First-principles data

DFT-LDA run on Sb3AsS6, Te dopant on a S site (Te_S) (site 4 of 6) in a sheet, site fraction 1/18 finished: theoretical widest gap near the Fermi level = 0.916 eV, theoretical gap between filled and empty levels = 0.916 eV
PET-OMat-S+D3(BJ) (machine-learned potential) run on hexagonal cadmium telluride, neutral H in an interstitial position (H_i), in the tellurium-rich limit, using a cell of 36 atoms finished: formation energy = 1.35 eV
DFT-LDA run on HgSnS(11-20) surface (#156), 7.9 Å slab (remark: doubtful: it includes the strain energy of another functional's geometry) finished: surface energy = 0.33 J/m2
MS1 run on Ba8CaSe3Te6 (P31m) finished: theoretical band gap = 2.07 eV